compound & space group & case & method & remark & result \\
\hline
gaseous InCl2(NMe3) & - & name: dichloro(trimethylamine)indium & ωB97M-V//ωB97X-D3(BJ) & - & In 5s component of the MO emptied upon vertical ionization 39 %; Cl 3p component of the MO emptied upon vertical ionization 24 %; In 5p component of the MO emptied upon vertical ionization 22 %; N 2p component of the MO emptied upon vertical ionization 4 %; fraction of the vertically ionized orbital outside the occupied free-atom shells 6 %; RMS radius of the orbital vacated by vertical ionization 2.0 Å \\
ZrNiAl-type AlPdY & - & r2SCAN structure & LAK & - & ballistic-limit conductance per cross-sectional area, current crossing the (0001) plane 0.724 ×10¹⁵ S/m²; ballistic-limit conductance per cross-sectional area, current crossing the (10-10) plane 0.420 ×10¹⁵ S/m²; ballistic-limit conductance per cross-sectional area, current crossing the (11-20) plane 0.424 ×10¹⁵ S/m²; ballistic-limit conductance per cross-sectional area, current crossing the (10-11) plane 0.701 ×10¹⁵ S/m² \\
w-aluminum nitride & - & Si–C complex (Si(Al)–C(N)), in its lowest form at each charge & r²SCAN & not checked against measurements & Ω_rel for q = +1 with E_F at the valence-band maximum 0.6 Å3; Ω_rel for q = +1 with E_F at the conduction-band minimum 7.3 Å3; dΔE_f/dε for (001) in-plane biaxial strain (positive in tension), q = +1, ε_F = 0 at the VBM 38 meV/%; strain sensitivity of the defect formation energy under [100] uniaxial tensile stress, signed minimum over orientations (q = +1, Fermi level at VBM) 12 meV/%; formation energy change per unit tensile strain under [100] uniaxial stress, highest value over orientations, q = +1, E_F at the valence band maximum 17 meV/% \\
N2H4 adsorbed on Mo(110) with a precoverage of 2.9 (CH3)3CN nm⁻² & - & 1.75 nm² cell & rev-vdW-DF2 & - & minimum bond length from adsorbed-species nitrogen to surface molybdenum 2.27 Å; nitrogen–hydrogen bond length in the adsorbate 1.03 Å; N-N bond length of the adsorbed species 1.45 Å \\
near-surface outward diffusion of atomic C in the Si-terminated PtSi(011) slab & - & axes b < a < c, 1.3 C atoms/nm², from its most stable site up to 2.37 Å deep to that on the surface & rev-vdW-DF2 & not checked against measurements; a host atom moved far off its site; the saddle leads to a state with a displaced host atom & overall ΔE‡ (no ZPE correction) 0.59 eV; zero-point energy correction to the barrier -0.04 eV; prefactor of the rate constant at 300 °C 9.1e+12 s⁻¹ \\
gaseous Si(NMe2)(OMe)3 & - & name: (dimethylamino)trimethoxysilane & ωB97M-V//ωB97X-D3(BJ) & - & energy of the optimised cation relative to the vertically ionised molecule -0.69 eV \\
wurtzite beryllium oxide & - & Be-site B (B(Be)), charge -1, B relaxed off the site, no free-carrier scattering, 1e20 defects/cm³, averaged over directions & r2SCAN + T-matrix and Boltzmann transport & this method missed its lab check on dopants that give free carriers & lattice thermal conductivity κ_L at room temperature in the mass-only approximation for defect scattering 350 W m⁻¹ K⁻¹ \\
freestanding ZrO2 membrane with (111) faces and 5 cation layers, derived from the polar oIII polymorph (Pca2_1) & - & polar axis c, with 1 HCl taken up on each face per 46 Å² cell & one-shot HSE06 on r2SCAN+rVV10 orbitals and geometries & not checked against measurements; includes the effect of the field from its faces' net charge; it may have no barrier to the lower form; only metastable & slab energy in excess of the bulk crystal and free HCl at 0 K, divided by the total area of both surfaces 0.710 J/m²; relative energy (references: bulk monoclinic P21/c and free HCl, 0 K) 265.1 meV per cation; mean HCl uptake energy per molecule, relative to the adsorbate-free film (negative if downhill) -1.530 eV \\
Mo2N (fcc metal with ordered N in half of its octahedral holes)(001) / fcc Ir(111) junction & - & listed from the bottom up, matched at 6:17 surface cells, strained by up to 1.6%, each crystal's close-packed rows turned from the last one's by 4° & PBEsol & the same calculation in r2SCAN missed its lab check; an idealized interface; a lower structure may exist & work of adhesion W_ad of the Mo2N (lower)/Ir (upper) interface 3.84 J/m² \\
a regular Al-O bond near the interface of Al2O3 on cation-terminated In0.5Ga0.5As(001) & - & 1.3 Å into the amorphous Al2O3 from interface 1, the upper cation-terminated (001) face of In0.5Ga0.5As against Al2O3, total charge 0, reaction: among the atoms of Al-O + H2, a step that breaks Ga-O, O-Al, O-Al and H-H and forms Ga-H, In-O and O-H & RPBE & one path at one site in one model; a more direct path may be much lower; the start differs between HSE06 and r2SCAN; not checked against measurements & activation barrier in the forward direction 1.59 eV \\
Pt(111) with a terrace Cl coverage of 5.6 nm⁻² & - & etch step *PtCl3 + *Cl → PtCl4(g) (the Pt is an adatom, and takes Cl from the terrace), 1.07 nm² cell & r2SCAN+rVV10 & its electronic state is in doubt & Pt-Cl separation at the saddle point (bond formed in the reaction) 2.59 Å; Pt-Cl separation at the saddle point (bond broken in the reaction) 2.82 Å; lower bound on the imaginary frequency of the transition state 78 cm-1 \\
aqueous conversion of [Cu(SO4)(OH)(H2O)3]⁻ (square pyramidal, doublet, ligand bound by 1 sulfuryl O) to [Cu(SO4)(OH)(H2O)2]⁻ (square pyramidal, doublet, ligand bound by 2 sulfuryl O) & - & balanced by liquid water; ligand, in any protonation state: sulfate & r2SCAN-D4/SMD//B3LYP-D4 with no outer waters & not checked against measurements & ΔG° at 25 °C -0.1 kJ mol⁻¹ \\
H interstitial in an amorphous In-Ga mixed oxide (In:Ga = 1:2 by moles of metal) & - & 180-atom sample no. 4, Fermi level at the conduction band minimum, against ½H2 & HISS & a learned potential made the glass; not checked against measurements; includes a lasting rearrangement of the glass & minimum formation energy across sites in the -1 charge state (O–H configuration with two electrons trapped nearby) -0.21 eV \\
water attack facilitated by H2SO4(aq) on the SiN_x model cluster Si(OH)3-NHSiH3 with rupture of the Si–N bond & - & 3 further explicit waters, etchant at 1 mol/L, its parts already together, associative path & LC-ωPBE-D3(BJ)/SMD//B3LYP-D4 & this method missed its lab check & Gibbs free energy of association of the separated reactants into the reactant complex at 25 °C 19.6 kJ mol⁻¹; ΔG(INT) vs. separated reactants (adduct, 25 °C) 2.9 kJ mol⁻¹; ΔG(separated reactants → TS2) for Si–N bond cleavage with transfer of hydrogen at 25 °C 28.3 kJ mol⁻¹; relative free energy of the product complex (PC) at 25 °C, with the sum of the isolated reactants set to zero -33.2 kJ mol⁻¹ \\
amorphous HfO2 surface with an OH density of 6.7 nm⁻² & - & reaction C6H9* + H* → BuCCH at a full inhibitor layer of 1-hexyne (bound by BuCCH + OH* → C6H9* + H2O; 5.0 per nm²), 1.19 nm² cell & transition-state theory on ωB97M-V//r2SCAN+rVV10 & r2SCAN+rVV10 missed its lab check on layers' densities and losses; one patch of a glass that a learned potential made; the reference surface relaxed to a lower form & Arrhenius activation energy of the forward reaction at 250 °C 0.84 eV; lg(k_forward/s⁻¹) at 250 °C 5.5; log10 k_r (reverse reaction, k_r in s⁻¹) at 250 °C 4.5; lg(k_des/s⁻¹) for gaseous product desorption, T = 250 °C 12.5 \\
gas-phase reaction TiCl(NMe2)3 → TiCl(NMe2)2 + NMe2 & - & - & ωB97M(2)//PBE0-D3(BJ) & not checked against measurements & bond dissociation energy at 298 K (as an enthalpy) 345.9 kJ mol⁻¹ \\
bare Cu(111) & - & ordered monolayer of the carboxylic acid C19H38O2 (R-COOH → RCOO* + ½ H2, R = octadecyl) & optB88-vdW on rev-vdW-DF2 geometries & this kind of calculation missed its lab check & SAM packing density with the lowest energy per adsorbate (3.64 vs 4.55 vs 5.21) 5.21 molecules/nm² \\
second intermediate in the aqueous cleavage of the Ge-Ge bond of Ge(GeH3)(OH)2-GeH3 (a cluster model of germanium) by OH⁻ & - & 3 further explicit waters, etchant at 1 mol/L, associative path; at this point: with the bond broken and a new group on the center & B3LYP-D4/C-PCM & - & Ge-Ge bond distance (bond to the leaving group) 4.211 Å \\
amorphous SiO2 surface with an OH density of 4.1 nm⁻² & - & MoCl5 adsorbed on a full inhibitor layer of butylphosphonic acid (bound by BuPO3H2 + OH* → PC4H10O3* + H2O; 3.4 per nm²), 1.45 nm² cell & r2SCAN+rVV10 & one patch of a glass that a learned potential made; the slab has a lower form & minimum interatomic distance between Mo of the adsorbed molecule and O of the inhibitor layer 3.42 Å; precursor Mo height relative to the top of the undisturbed layer (highest heavy atom) -1.8 Å; sum of the Bader net atomic charges over the adsorbed molecule 0.01 e \\
Ru(0001) slab with an ordered (2×2) overlayer of O adatoms in threefold hcp positions (¼ monolayer) & - & surface O atom (bonded to 3 Ru, and to Mo of the adsorbate; 0.3 Å above the adsorbate-free surface's top heavy atom) beside intact adsorbed MoO2Cl2, coverage 0.99 per nm² & RPBE ΔSCF on r2SCAN+rVV10 geometries & its lab check passed, but had no case like this; at best metastable, as a reacted form is lower & O 1s core-level binding energy (CLBE, Fermi-level reference, aligned to one measured peak) 530.57 eV \\
WSi2 (tungsten disilicide) & I4/mmm, tetragonal & cleavage fracture on (112) planes, C11b structure, cut between atomic planes 0.67 Å apart, with Si outermost on both sides & RPBE on rescaled r2SCAN geometries & not checked against measurements & relaxed work of separation W_sep in the 1×1 surface cell (both surfaces combined) 4.44 J/m²; ideal work of separation W_sep to create two unrelaxed surfaces 5.18 J/m²; maximum traction under rigid separation (estimated at the r2SCAN peak-traction opening) 41.3 GPa \\
ligand-exchange reaction Si(CH3)3(N(CH3)2) + BH3 → SiH(CH3)2(N(CH3)2) + BH2CH3 in the gas phase & - & - & transition-state theory with Eckart tunneling on PBE0-D3(BJ)//ωB97X-D3(BJ) & not checked against measurements & log10 k_HPL at 100 °C (k in cm³/molecule/s) -18.2; log10 k_HPL at 200 °C (k in cm³/molecule/s) -17.5; log10 k_HPL at 300 °C (k in cm³/molecule/s) -17.0; log10 k_HPL at 400 °C (k in cm³/molecule/s) -16.6 \\
amorphous InGaZnO4 & - & hydroxyl's O at an O vacancy holding two H (charge +2) & LAK ΔSCF on r2SCAN geometries & a learned potential made the glass; without the cell's charged background, about 0.2 eV higher per unit of positive charge; some sites aren't minima in HSE06; some sites include a lasting rearrangement of the glass & site-averaged O 1s CLS (15 sites, site BE minus mean O BE in the defect-free film) 1.55 eV; O 1s core-level binding energy shift relative to the O average in the defect-free film (minimum over 15 sites) 0.61 eV; O 1s core-level shift (CLS) from the mean O 1s BE of the defect-free film, maximum across 15 sites 2.15 eV; O 1s XPS binding energy shift from the oxygen average of the defect-free film, mean of the 4 sites coordinated to 1 In and 1 Ga 1.38 eV; O 1s BE shift vs. the defect-free film's O mean (average of the 3 sites with 1 In, 1 Ga, and 1 Zn nearest neighbors) 1.75 eV \\
cubic diamond (carbon) & - & substitutional Y dopant (Y(C)), charge -1 & PBEsol & from a small supercell, whose images affect the defect strongly & distance between Y and its 4 nearest C neighbours 1.97 Å; Y–C bond-stretching force constant (4 nearest C neighbours) 28.2 eV/Å² \\